| crystal | case | theory | remark | result |
|---|---|---|---|---|
| non-polar orthorhombic (Pbcn) HfO2 with Gd on 6.25% of the cation sites and F on 3.12% of the anion sites | stress-free, one quasi-random Hf30Gd2O62F2 cell | HSE06 on r2SCAN+rVV10 geometries | not checked against measurements; 4f levels left out | calculated E_gap (counting any defect levels) 6.5 eV |
| perovskite CaTiO3 with 4 Ba for Ca and 4 Zr for Ti in 8 formula units | one quasi-random cell, stress-free, space group P1 | DFT (PBEsol) | not checked against measurements | calculated E_gap 2.6 eV |
| oxygen-deficient monoclinic HfO₂ (P21/c) with La at a cation fraction of 6.25%, compensating vacancies at 1.56% of the oxygen positions and plane-by-plane dopant filling of contiguous cation planes normal to the polar cell's b axis | fully relaxed Hf₃₀La₂O₆₃ supercell | DFT (LDA) | not checked against measurements | calculated E_gap (counting any defect levels) 3.5 eV |
| titanium-doped ZrO₂, antipolar orthorhombic phase (Pbca), dopant concentration 12.5% of cation sites | film constrained in plane to the (001) net of the polar phase, biaxially strained by -2%, own lowest-energy orientation, alloy modeled by one Zr₂₈Ti₄O₆₄ SQS | DFT (LDA) | not checked against measurements | calculated E_gap (counting any defect levels) 3.0 eV |
| Be-substituted polar orthorhombic HfO₂ with Be on 3.12% of cation sites and 1.56% of the O sites vacant to compensate it | (111) film, -2% biaxial strain, Hf₃₁BeO₆₃ SQS cell, homogeneous polarization switching with polar and spacer layers interchanged | HSE06 on r2SCAN+rVV10 geometries | - | calculated E_gap (at the transition state) 5.9 eV |
| In-substituted polar orthorhombic HfO₂ with In on 6.25% of cation sites and 1.56% of the O sites vacant to compensate it | (001) film, biaxial strain ε = +2%, one Hf₃₀In₂O₆₃ quasirandom cell, lowest-lying unconstrained +P to −P path found, 32 f.u. | HSE06 on r2SCAN+rVV10 geometries | - | calculated E_gap (at the transition state) 4.8 eV |
| monolayer of NbOI₂-structured NbOClBr with its Cl above and its Br below | relaxed from a polar initial structure | PBEsol with spin-orbit coupling | not checked against measurements | calculated E_gap 0.8 eV |
| bilayer of MoSiGeN4 (N-Si-N-Mo-N-Ge-N from the bottom) on WSi2N4 in AbBcBbA BaAcAaB stacking | stacking listed bottom to top, anions in uppercase, layers strained to a common in-plane lattice constant | HSE06 on r2SCAN+rVV10 geometries | not checked against measurements | calculated E_gap 1.8 eV |
| zinc blende AlN with B on 4.17% of the cation sites and Gd on 4.17% of the cation sites | stress-free, one quasi-random Al44B2Gd2N48 cell | DFT (r2SCAN) | the same calculation in HSE06 missed its lab check; 4f levels left out | calculated E_gap (counting any defect levels) 3.5 eV |
| Tb-doped, O-deficient tetragonal Hf₀.₅Zr₀.₅O₂ (P42/nmc) with Tb on 18.8% of cation sites and compensating vacancies on 4.69% of O sites | σ = 0, single SQS configuration, Hf₁₃Zr₁₃Tb₆O₆₁ | hybrid DFT (HSE06) | not checked against measurements; the tetragonal cell is distorted, and is tetragonal only on average; nearer to cubic than to tetragonal; 4f levels left out | calculated E_gap (counting any defect levels) 5.6 eV |
| a bilayer of GaSe-type In2SSe (S-In-In-Se from the bottom) on GaSe-type In2SSe (Se-In-In-S from the bottom) in AbbA BaaB stacking | sites lettered from the bottom, anions in capitals | HSE06 on r2SCAN+rVV10 geometries | not checked against measurements | calculated E_gap 2.1 eV |
| bilayer of BiTeCl (Cl-Bi-Te from the bottom) on BiTeCl (Te-Bi-Cl from the bottom) in AbC BcA stacking | anion positions in capital letters, lowest atomic plane first | HSE06 on r2SCAN+rVV10 geometries | not checked against measurements | calculated E_gap 2.4 eV |
| perovskite-type SrZrO₃ in which silicon replaces 1 of the zirconium atoms in 8 formula units | unstressed R3̄ structure | HSE06 on r2SCAN+rVV10 geometries | not checked against measurements | calculated E_gap 5.1 eV |
| polar orthorhombic (Pca21) ZrO2 with Al on 12.5% of the cation sites and compensating vacancies on 3.12% of the O sites | clamped to the polar phase's (001) plane at 0% biaxial strain, in its own lowest orientation, one quasi-random Zr28Al4O62 cell | DFT (LDA) | not checked against measurements; the best-oriented polar phase is strongly distorted | calculated E_gap (counting any defect levels) 3.8 eV |
| rutile TiO2 with 1 Y for Ti and 1 V for Ti in 16 formula units | lowest arrangement found, stress-free, space group P1 | HSE06 on r2SCAN+rVV10 geometries | not checked against measurements; the rutile cell can't hold a distortion that may lower it | calculated E_gap 3.1 eV |
| ferroelectric orthorhombic ZrO₂ (space group Pca21) with 1.56% of the anion sites occupied by Se | zero stress, Zr₃₂O₆₃Se supercell, homogeneous polarization switching via the tetragonal phase | HSE06 on r2SCAN+rVV10 geometries | the tetragonal structure is distorted | calculated E_gap (at the transition state) 4.4 eV |
| w-ZnO:Co with Co at 16.7% of cation sites | σ = 0, single SQS configuration, Zn₄₀Co₈O₄₈ | hybrid DFT (HSE06) | this method missed its lab check; an electronic state is unsure | calculated E_gap (counting any defect levels) 1.9 eV |
| S-doped monoclinic HfO₂ (P21/c) with S on 1.56% of anion sites | fully relaxed Hf₃₂O₆₃S supercell | hybrid DFT (HSE06) | not checked against measurements | calculated E_gap (counting any defect levels) 4.8 eV |
| antipolar orthorhombic Hf₀.₅Zr₀.₅O₂ (space group Pbca) with an anion-site N fraction of 3.12% and a compensating O-site vacancy fraction of 1.56% | film constrained in plane to the (111) net of the polar phase, biaxially strained by 0%, own lowest-energy orientation, alloy modeled by one Hf₁₆Zr₁₆O₆₁N₂ SQS | HSE06 on r2SCAN+rVV10 geometries | not checked against measurements | calculated E_gap (counting any defect levels) 4.6 eV |
| layered hexagonal (held flat) GaN with Mg on 8.33% of the cation sites and Zr on 8.33% of the cation sites | clamped to the wurtzite phase's (0001) plane at +2% biaxial strain, one quasi-random Ga40Mg4Zr4N48 cell | HSE06 on r2SCAN+rVV10 geometries | this method missed its lab check | calculated E_gap (counting any defect levels) 2.7 eV |
| Zn-substituted polar orthorhombic Hf₀.₅Zr₀.₅O₂ with Zn on 3.12% of cation sites and 1.56% of the O sites vacant to compensate it | (111) film, in-plane biaxial strain +2%, a single quasi-random Zr₁₆Hf₁₅ZnO₆₃ configuration | HSE06 on r2SCAN+rVV10 geometries | not checked against measurements | calculated E_gap (counting any defect levels) 5.1 eV |
| a bilayer of GaSe-type GaInS2 (S-Ga-In-S from the bottom) on HfSe2 in AbC BaaB stacking | sites lettered from the bottom, anions in capitals, strained to a common lattice | optB86b-vdW | not checked against measurements | calculated E_gap 0.5 eV |
| polar orthorhombic (Pca21) ZrO2 with Sr on 6.25% of the cation sites and compensating vacancies on 3.12% of the O sites | clamped to the polar phase's (001) plane at 0% biaxial strain, in its own lowest orientation, one quasi-random Zr30Sr2O62 cell | HSE06 on r2SCAN+rVV10 geometries | not checked against measurements | calculated E_gap (counting any defect levels) 5.0 eV |
| monoclinic (P21/c) ZrO2 with Sr on 3.12% of the cation sites and Nb on 6.25% of the cation sites | stress-free, one quasi-random Zr29Nb2SrO64 cell | HSE06 on r2SCAN+rVV10 geometries | not checked against measurements | calculated E_gap (counting any defect levels) 4.6 eV |